Ca4Cu3O7 (space group Immm) by PBE => formation energy ΔEcp relative to the most competing phases 12 meV atom⁻¹
K2La2MnTe5 (space group Cm) by r2SCAN => formation enthalpy -1.49 eV per atom
BeH2 (space group C222) by HSE06 => computed band-gap energy 4.97 eV
Sr2Pt (space group Pnnm) by PBE => computed band-gap energy 0.00 eV
K2NaScF6 double perovskite by PBE => magnetic moment 0.00 μ_B/atom
rhombohedral Eu4Be3Ge3F2 (space group R3m) by r2SCAN (remark: metallic, and in good metals electrons carry most of the heat) => average sound velocity vm 3.16 km/s, highest acoustic velocity v_max over all propagation directions 4.81 km/s, min. single-crystal sound speed (all directions) 2.76 km/s, polycrystalline specific acoustic impedance ρv_L 29.6 MRayl, minimum lattice thermal conductivity at 300 K (Cahill model) 0.74 W/m·K
hexagonal BaPoO3 (space group P63mc) by r2SCAN => cell volume per atom 26.4 A^3/atom
triclinic molybdenum chloride (Mo2Cl9) (space group P1) by r²SCAN+U+rVV10 => cell volume per atom 25.4 A^3/atom